Simulation summary

compound & case & theory & remark & harmonic O–H bond-stretching wavenumber [cm^-1] & O–H bond distance [angstrom] & Bader net charge on hydrogen [e] \\
\hline
interstitial hydrogen in amorphous indium magnesium oxide (In:Mg = 5:1) & charge -1, as a hydroxyl whose O is bonded to In at 2.17 Å, In at 2.26 Å, In at 2.51 Å, with the next O 1.76 Å from H & DFT (r2SCAN) & a learned potential made the glass; this method's wavenumbers just missed their lab check & 3122 & 0.995 & 0.60 \\
interstitial hydrogen in amorphous indium tin oxide (In:Sn = 9:1) & charge +1, as a hydroxyl whose O is bonded to In at 2.18 Å, In at 2.25 Å, In at 2.26 Å, with the next O 1.44 Å from H & DFT (r2SCAN) & a learned potential made the glass; this method's wavenumbers just missed their lab check & 2433 & 1.031 & 0.62 \\
interstitial H in amorphous In-W oxide (In:W = 5:1) & charge +1, as a hydroxyl whose O is bonded to In at 2.22 Å, In at 2.28 Å, In at 2.38 Å, with the next O 2.23 Å from H & DFT (r2SCAN) & a learned potential made the glass; this method's wavenumbers just missed their lab check & 3654 & 0.972 & 0.60 \\
H interstitial in amorphous In-Sn-Zn-O (In:Sn:Zn = 4:1:1) & charge +1, as a hydroxyl whose O is bonded to In at 2.13 Å, In at 2.17 Å, with the next O 1.72 Å from H & DFT (r2SCAN) & a learned potential made the glass; this method's wavenumbers just missed their lab check & 3310 & 0.984 & 0.60 \\
interstitial hydrogen in amorphous indium silicon oxide (In:Si = 5:1) & charge -1, as a hydroxyl whose O is bonded to In at 2.22 Å, In at 2.36 Å, In at 2.51 Å, with the next O 2.88 Å from H & DFT (r2SCAN) & a learned potential made the glass; this method's wavenumbers just missed their lab check & 3710 & 0.966 & 0.52 \\
interstitial hydrogen in amorphous tin zinc oxide (Sn:Zn = 2:1) & charge +1, as a hydroxyl whose O is bonded to Zn at 1.99 Å, Sn at 2.09 Å, with the next O 1.7 Å from H & DFT (r2SCAN) & a learned potential made the glass; this method's wavenumbers just missed their lab check & 3224 & 0.991 & 0.62 \\
H interstitial in amorphous In-Ga-Zn-O (In:Ga:Zn = 1:1:2) & charge +1, as a hydroxyl whose O is bonded to Zn at 2.09 Å, In at 2.16 Å, In at 2.32 Å, with the next O 1.73 Å from H & DFT (r2SCAN) & a learned potential made the glass; this method's wavenumbers just missed their lab check & 3112 & 0.995 & 0.61 \\
interstitial hydrogen in amorphous indium tantalum oxide (In:Ta = 5:1) & charge +1, as a hydroxyl whose O is bonded to In at 2.17 Å, In at 2.19 Å, with the next O 1.79 Å from H & DFT (r2SCAN) & a learned potential made the glass; this method's wavenumbers just missed their lab check & 3239 & 0.991 & 0.61 \\